Computed values

We ran DFT-r2SCAN on a Ba$_{4}$NaO$_{12}$Sb$_{3}$(100) slab (space group Im$\bar{3}$m, no. 229) (terminated by a half-occupied layer of Ba$_{4}$O$_{2}$, with O beneath) and found that its Ba surface-atom displacement along the outward normal, referenced to the slab center is -0.13 Å and its O surface-atom displacement along the outward normal, referenced to the slab center is -0.11 Å. When a substitutional Li impurity at the Cd site in AsCdInS (space group R3m, no. 160) (in the growth environment that most promotes this defect) is calculated with r2SCAN+rVV10 with HSE06 band edges, the defect formation energy at the valence band maximum (q = 0) is 1.03 eV and the defect formation energy at the valence band maximum (q = -1) is 1.06 eV. When C$_{3}$Nb$_{2}$Zr (space group Immm, no. 71) is calculated with DFT-r2SCAN, the average volume per atom is 11.8 Å³/atom. We ran DFT-r2SCAN on a palladium diantimonide(111) slab (space group Pa$\bar{3}$, no. 205) (terminated by 3 Sb, with Sb beneath) and found that its specific surface energy is 0.92 J m⁻². We ran DFT-HSE06 on H migration by the interstitial mechanism in ZnTe (zinc-blende, charge -1) (remark: this method missed its lab check) and found that its energy barrier for migration in three dimensions is 1.00 eV. We ran DFT-HSE06 on a random alloy of MgMo0.75Cr0.25O4 (space group C2/m) and found that its theoretical energy band gap is 4.06 eV. We ran DFT-r2SCAN on Sr3WO6 (space group P21/c) and found that its theoretical min. direct gap (incl. SOC) is 3.63 eV. When O vacancy diffusion in calcium metatantalate (space group Pnma, no. 62) (ion charge: -2, path: the easiest that leads in all three directions) is calculated with r2SCAN on a learned potential's paths, the energy barrier for 3D migration is 1.33 eV. We ran DFT-r2SCAN on the (111) surface of AlCr5Se8 (space group F-43m) (ending in half a plane of Cr over Cr and 4 Se) and found that its workfunction is 4.78 eV. We ran r2SCAN+rVV10 with HSE06 band edges on a Ge interstitial in GST124 (space group R3m, no. 160) (in the growth environment that most promotes this defect) (remark: further charges may be stable) and found that its defect formation energy at mid-gap is 1.91 eV. We ran DFT-r2SCAN on Sb$_\text{i}$ diffusion in orthorhombic yttrium trifluoride (space group Pnma, no. 62) (+3 charge state) and found that its migration barrier height along [0 1 0] is 1.29 eV and its migration barrier ΔE$_{m}$ in all three dimensions (upper limit) is 1.86 eV. When Fe in an interstitial position in gallium antimonide-I (in the growth environment that most promotes this defect) is calculated with r2SCAN+rVV10 with HSE06 band edges (remark: further charges may be stable), the defect formation energy at mid-gap is 2.34 eV. When a substitutional Mg impurity at the In site complexed with a substitutional C impurity at the O site in cubic indium sesquioxide is calculated with DFT-HSE06 (remark: C_O–Mg_In(+5) may not be converged; C_O(+6) may not be converged), the binding energy of the complex (Fermi energy at mid-gap, isolated defects minus complex) is 3.41 eV. When the (10-11) surface of ZrCu2P2 (space group P-3m1) (ending in Cu over P) is calculated with DFT-r2SCAN, the Cu surface-atom displacement along the outward normal, referenced to the slab center is -0.58 Å. We ran r2SCAN+rVV10 with HSE06 band edges on the Te vacancy in HgTe$_{4}$Zn$_{3}$ (space group Pmn2$_{1}$, no. 31) (Wyckoff position 2a (0, 0.16, 0.39)) (remark: further charges may be stable) and found that its zero-phonon line energy E$_{ZPL}$ for capture of a hole by the defect with charge -2 is 1.30 eV, its lattice relaxation energy for hole capture by the -2 charge state is 0.62 eV, its luminescence peak if a centre of charge -2 captures a hole radiatively is 0.68 eV and its emission bandwidth at 300 K for hole capture by a center of charge -2 is 0.42 eV. When a substitutional Dy impurity at the Mg site in magnesium cyanamide (space group P6$_{3}$/mmc, no. 194) is calculated with r2SCAN with HSE06 band edges (remark: further charges may be stable), the zero-phonon line energy E$_{ZPL}$ for capture of a hole by the defect with charge -1 is 3.80 eV, the lattice relaxation energy for hole capture by the -1 charge state is 1.52 eV, the average vibrational quantum for hole capture by a center of charge -1 is 91 meV, the lower limit on the Huang–Rhys factor for hole capture by a center of charge -1 is 16.8, the classical hole capture barrier from the configuration coordinate diagram (initial charge -1) is 0.85 eV and the luminescence peak if a centre of charge -1 captures a hole radiatively is 2.28 eV. We ran DFT-HSE06 on a Ni$_{4}$O$_{5}$Zn(105) slab (space group Immm, no. 71) (Ni4O5Zn-terminated, with Ni4O5Zn beneath, from the bulk band edges) and found that its conduction band minimum below the vacuum level is 1.76 eV. When an As$_{4}$Be$_{2}$SiSn(110) slab (space group I$\bar{4}$, no. 82) (BeSnAs$_{2}$-terminated, with As beneath, from the bulk band edges) is calculated with DFT-r2SCAN, the VBM depth below vacuum is 5.09 eV. When a Nd interstitial in matlockite-type neodymium oxychloride (in the growth environment that most promotes this defect) is calculated with r2SCAN with HSE06 band edges, the defect formation energy at mid-gap is 3.41 eV. When a rhombohedral nickel carbide(10$\bar{1}$0) slab (Ni$_{3}$C-terminated, with Ni$_{3}$C beneath) is calculated with DFT-r2SCAN, the specific surface energy is 2.32 J m⁻². We ran r2SCAN+U on the (100) surface of Ba2CrO4 (space group Pnma) (ending in O (out of BaO) over Ba (out of BaO) and Ba) and found that its specific surface energy is 0.90 J m⁻². When a substitutional Mg impurity at the Si site complexed with a substitutional Mg impurity at the Si site in β-silicon nitride is calculated with PBE0 (remark: Mg_Si–Mg_Si(-4) may not be converged), the binding energy of the complex ((Mg$_\text{Si}$–Mg$_\text{Si}$)$^{4-}$ formed from Mg$_\text{Si}^{2-}$ + Mg$_\text{Si}^{2-}$, isolated defects minus complex) is -2.41 eV. We ran r2SCAN+rVV10 with HSE06 band edges on a substitutional Te impurity at the Sb site in stibioclaudetite (AsO$_{3}$Sb) (space group P2$_{1}$/c, no. 14) and found that its zero-phonon line energy E$_{ZPL}$ for capture of a hole by the defect with charge -1 is 2.75 eV, its lattice relaxation energy for hole capture by the -1 charge state is 0.94 eV, its average vibrational quantum for hole capture by a center of charge -1 is 45 meV, its lower limit on the Huang–Rhys factor for hole capture by a center of charge -1 is 20.9, its classical hole capture barrier from the configuration coordinate diagram (initial charge -1) is 0.86 eV and its luminescence peak if a centre of charge -1 captures a hole radiatively is 1.80 eV. We ran DFT-r2SCAN on a filled skutterudite NdOs$_{4}$P$_{12}$(110) slab (terminated by a half-occupied layer of P, with P beneath) and found that its workfunction is 5.15 eV.